Computed values

Compound & Symmetry & Method & Result \\
\hline
V7SbO20 & P1 & derived from perturbation theory for the dielectric response (r²SCAN) & maximum refractive index n over all polarization directions 2.56; maximum principal-axis Born charge Z* for V 11.25 e \\
CaCu2SnGeTe4 & R3m & derived from perturbation theory for the dielectric response (r²SCAN) & maximum refractive index n over all polarization directions 4.80; ⟨Z*⟩(Sn) 5.05 e \\